Calculated properties

Calculations on the Si-Al pair (Si<sub>B</sub>–Al<sub>B</sub>) in h-BN [P6<sub>3</sub>/mmc] (at the measured lattice, charge -1, atom: Si with 3 N at 1.72 to 1.76 Å and 1 B at 2.13 Å, part of the defect) with r²SCAN ΔSCF (remark: such values missed their lab check; the frozen core may make Si's shifts 10 to 20% too large) yield a Si 2p XPS chemical shift vs. Si on the B site (q = +1) of -3.71 eV, an initial-state term of ΔE<sub>B</sub>(Si 2p) (reference: Si on the B site, defect charge +1) of -3.47 eV and a core-hole screening contribution to the Si 2p binding-energy shift with respect to substitutional Si_B with charge +1 of -0.24 eV.
With PBEsol on HSE06 geometries, we obtain for Hf on Al's site next to La on Al's site in alpha-Al2O3 [R-3c] (charge 0, spin 1/2, about C3 symmetry, nucleus: O with 4 Al at 1.85 to 1.99 Å, 3.49 Å from the atom with the most spin, mean of 3 alike) an isotropic ¹⁷O hyperfine constant A<sub>iso</sub> of -2.57 MHz, a uniaxial hyperfine constant b of the oxygen-17 nucleus (A∥ = a + 2b) of -0.32 MHz, a quadrupolar coupling constant χ of oxygen-17 of 2.12 MHz and a net unpaired spin inside the atomic Voronoi polyhedron of 0.006 electrons.
With a mean-field microkinetic model on RPBE//rev-vdW-DF2 (worse than guessing on published processes), we obtain for thermal ALD of MoSi<sub>2</sub> with Mo(C<sub>6</sub>H<sub>6</sub>)<sub>2</sub> precursor followed by SiH<sub>3</sub>N(CH<sub>3</sub>)<sub>2</sub> co-reactant on MoSi<sub>2</sub>(10-11) (hexagonal phase, Si termination) (doses: 10 Pa for 2 s then 100 Pa for 10 s, with 5 s purges) (remark: this model missed its lab check; the model has no sink for the precursor's carbon, so any that stays limits growth; no growth of MoSi2; that may be false, as this functional puts deposition too far uphill) a net per-cycle Mo growth at 100 °C of 0.00 atoms/nm², a net per-cycle Si growth at 100 °C of 0.00 atoms/nm², a net per-cycle Mo growth at 200 °C of 0.00 atoms/nm², a net per-cycle Si growth at 200 °C of 0.00 atoms/nm², a net per-cycle Mo growth at 300 °C of 0.00 atoms/nm² and a net per-cycle Si growth at 300 °C of 0.00 atoms/nm².
Calculations on V_N near the Si<sub>3</sub>N<sub>4</sub>/GaN(1-100) interface (site in the amorphous Si<sub>3</sub>N<sub>4</sub> film, 2.5 Å off interface 2, CN = 3 (Si)) with r2SCAN (remark: one site in one model; not converged with the cell's size; the same calculation in HSE06 missed its lab check) yield an effective U for charge state +2 of -0.73 eV.